At the r²SCANh level, Ti₂TaPo(PO₄)₆ [R3] (remark: the magnetic order is undecided) shows a net moment of 0.0 μB/atom.